CsBrF(110) slab [#139], 6.1 Å thin film by DFT (LDA) (remark: doubtful: it includes the strain energy of another functional's geometry) → surface formation energy 0.17 J/m²
MgCdZn₂O₄(010) slab [#8], 5.0 Å thin film by MACE-MPA-0 (machine-learned potential) → surface formation energy 0.92 J/m²